RhF3 (space group R-3c), electrons by r2SCAN + spin-orbit coupling (remark: The undoped crystal's own electrons and holes change the coefficient by 10 μV/K or more up to 10¹⁸ per cm³ at 900 K, and the second set's often at heavier doping and lower temperature too. Those values hang on the gap, and on giving electrons and holes the same relaxation time. r2SCAN usually makes a gap too narrow. HSE06 gives these bands a gap of 3.12 eV) -> S at carrier concentration 1e+18 cm⁻³ and T = 900 K -782 uV/K, S at carrier concentration 1e+19 cm⁻³ and T = 900 K -692 uV/K, S at carrier concentration 1e+20 cm⁻³ and T = 900 K -495 uV/K, S at carrier concentration 1e+21 cm⁻³ and T = 900 K -296 uV/K
Ca2GaIrO6 (space group P21/c) by r²SCAN -> √⟨u_a²⟩ of Ca at 298 K 0.081 Å, √⟨u_b²⟩ of Ca at 298 K 0.078 Å, u_rms of Ca along c at 298 K 0.080 Å, √⟨u_a²⟩ of Ga at 298 K 0.066 Å, √⟨u_b²⟩ of Ga at 298 K 0.063 Å, u_rms of Ga along c at 298 K 0.062 Å
alpha-ZnP2O6 by r²SCAN -> pressure shift rate of the highest-frequency vibrational mode 4.8 cm-1/GPa, −∂ln ν/∂ln V for the topmost phonon mode 0.32, lowest mode Grüneisen parameter γi, excluding modes below 50 cm-1 -0.8, incompressibility 84 GPa
BiTeCl (space group P6_3mc, #186), at 600 kelvin by r2SCAN+rVV10 -> 50% thermal conductivity accumulation frequency 30 cm-1, 90% thermal conductivity accumulation frequency 61 cm-1
Ba6Mg11F34 (space group P-1, #2), at 600 kelvin by r²SCAN -> κL,a 1.3 W/(m·K), phonon thermal conductivity along b 1.4 W/(m·K), lattice part of the thermal conductivity along c 1.4 W/(m·K)
BaMgH4 (space group Cmcm, #63) by r²SCAN (remark: has imaginary modes; without LO-TO splitting) -> highest optical phonon frequency at Γ 1476 cm-1
Ba(C2H2O4)(C2O4)·2H2O (space group C2/c, #15) by r2SCAN and r2SCAN+rVV10 -> optical dielectric constant 2.56, ionic permittivity 4.52, n 1.60, optical anisotropy Δn 0.076, below-gap reflectance 0.053, αe 17.1 Å³ per formula unit
ErZnAsO (space group P4/nmm, #129), at 300 kelvin by r²SCAN -> median group velocity of heat-carrying phonons along the direction of lowest thermal conductivity 2.1 km/s, median lifetime of heat-carrying phonons along the direction of lowest thermal conductivity 35 ps